DFT results

optB88-vdW//rev-vdW-DF2 gives TaH* + H* → Ta* + H2* on the silicon-terminated (10-12) surface of TaSi2 (remark: this method puts whole depositions too far uphill; the surface itself rearranges) a reaction energy (each species adsorbed separately) of 0.88 eV.
r2SCAN+rVV10 predicts that the etch step (*N)2SiF2 + H2S(g) → (*N)SiF2(SH) + *NH (H2S breaking the Si-N back bond; once the site has reacted with 1 HF; the site also has a dative bond to *NH2) on β-Si3N4(0001) with a mixed termination of 6.0 NH2 nm⁻² and 6.0 NH nm⁻² (1.50 nm² cell) (remark: not checked against measurements; other bonds change too) has a reaction energy (from the separated reactants to the product, at the best site found) of -0.63 eV.